Calculated properties

PW91 run on TaGe₂Sb (R3m) finished: density of states within about 0.2 eV of the Fermi level = 0.557 states/eV per atom, mean Fermi velocity = 3.792 10⁵ m/s
PBEsol run on LaNi₂Ge₂ (I4/mmm), (100)-oriented surface, d_slab = 6.2 Å finished: surface energy = 1.49 J/m2
revPBE run on Si₂CGe (R3m), (112̄0)-oriented surface, d_slab = 5.3 Å finished: density of states within about 0.2 eV of the Fermi level = 0.464 states/eV per atom
LDA run on Hf3ZrS5Se3 (Pm), neutral S vacancy (site 4 of 5), 24-atom cell, from the pure elements (remark: doubtful: it includes the strain energy of another functional's geometry) finished: formation energy = 4.58 eV
PBE run on Ca₂Mg₂CdCuS₆ (P31m) (remark: doubtful: the cell and its end members may not have kept one structure) finished: energy of mixing from CaMgCuS3 and CaMgCdS3 in the P-62m structure = 0.539 meV/atom
LDA run on copper (Fm3̄m) finished: density of states within about 0.2 eV of the Fermi level = 0.302 states/eV per atom, mean Fermi velocity = 11.02 10⁵ m/s
WC run on shandite Co₃Sn₂S₂, neutral Co vacancy (V(Co)), 28 atoms per supercell, pure elements as reference (remark: doubtful: it includes the strain energy of another functional's geometry) finished: formation energy = 0.72 eV
PBE run on In3GaSe3S3 (P1) finished: density = 5.210 g/cm³, mean distance to the nearest neighbour = 2.535 Å, lattice constant a = 6.692 Å, lattice constant b = 6.742 Å, lattice constant c = 7.095 Å, mean distance from S to its 4 nearest neighbours = 2.669 Å
PBE run on WC-type tantalum arsenide, (112̄0)-oriented surface, d_slab = 10.1 Å finished: work function = 4.22 eV
PBE0@PBE run on Cd₂PI (P3m1) finished: calculated band gap = 1.52 eV
r2SCAN run on YTiCdSi₂ (P3m1) finished: density of states within about 0.4 eV of the Fermi level = 0.490 states/eV per atom
HSE06@PBE run on Ga3PO7 (R3m), neutral O vacancy (2-fold site), 33-atom cell finished: calculated widest gap near the Fermi level = 4.109 eV, calculated gap between filled and empty levels = 4.109 eV
PBEsol run on Ta₂Nb₃CN₄ (Cm), neutral Nb vacancy (V(Nb)) (next to 3 C and 3 N), simulation box of 30 atoms finished: density of states within about 0.4 eV of the Fermi level = 0.288 states/eV per atom
PBE run on AlFe₂Si (Fm3̄m), (110)-oriented surface, d_slab = 5.9 Å (remark: doubtful: it includes the strain energy of another functional's geometry) finished: surface energy = 2.22 J/m2
PBE run on zinc thioaluminate (Fd3̄m), neutral Al vacancy (V(Al)), simulation box of 28 atoms finished: mean outward shift of the defect site's first shell of neighbours = 0.099 Å, largest shift of a host atom = 0.205 Å
PBEsol run on zircon-type ZrSiO₄, (110)-oriented surface, d_slab = 4.7 Å finished: electron affinity = 3.85 eV